DFT results

Task: estimate the DFT-LDA result for AbC AcB-stacked antiparallel bilayer HfS2 (under a normal load of 1 GPa, stacking sequence read from the bottom, uppercase = anion) (remark: not checked against measurements).
Answer: calculated band gap 0.87 eV